Computed values

- AlN, Mg$_{Al}$-H$_{i}$, charge -1, spin 1/2, about Cs symmetry, nucleus: Al with 4 N at 1.87 to 1.90 Å, 4.0 Å from the atom with the most spin: DFT-HSE06 (remark: this charge is never the stable one; the isotropic part lacks core polarization) isotropic ²⁷Al HFCC 26.5 MHz, ²⁷Al anisotropic hyperfine constant b (A∥ = a + 2b) 2.30 MHz